DFT results

Bi substituting for Ge at the Lomer dislocation in Ge (space group Fd-3m) (Burgers vector 1/2⟨110⟩, line along ⟨110⟩, glide plane (001), core structure: 5/7 ring, one defect per 16.1 Å of line) was studied in DFT-r2SCAN (remark: the crystal between the cell's cores is strongly sheared), where its nearest-neighbour distance of Bi in the bulk, charge state +1 equals 2.70 Å and its Löwdin atomic charge on Bi in the bulk (q = +1) equals 0.35 e.